| compound | symmetry | functional | crystal density [g/cc] | energy above the convex hull of competing phases [meV atom⁻¹] | atomisation energy per atom [eV per atom] | density of states at the Fermi level [per eV per atom] |
|---|---|---|---|---|---|---|
| Hf2Nb3Cu2 | P4/nmm | DFT (r2SCAN) | 10.47 | 21 | 5.77 | 0.92 |